Compound & System & Theory & Remark & Shortest bond from adsorbate Ru to surface B [Å] & Shortest bond from adsorbate Ru to surface Ru [Å] & Shortest bond from adsorbate N to surface B [Å] & Shortest bond from adsorbate C to surface Ru [Å] & Shortest bond from adsorbate O to surface Ru [Å] & Longest Ru-N bond length within the adsorbate [Å] \\
\hline
Ru(Me-amd)2(CO)2 adsorbed on Ru(10-15) precovered with 10.6 B per nm² & 1.69 nm² cell, Me-amd: N,N'-dimethylacetamidinate & rev-vdW-DF2 & the surface itself rearranges; a bond is so stretched that an adsorbate may be little more than its pieces; the search may have missed a lower arrangement of the layer & 2.61 & 2.65 & 1.56 & 1.88 & 2.34 & 2.18 \\